Simulation summary

When Ti3GeO8 [Imm2] is calculated with LDA (remark: doubtful: the cell and its end members may not have kept one structure), the energy of mixing from TiO2 and GeO2 in the I4/mmm structure is -21.70 meV/atom.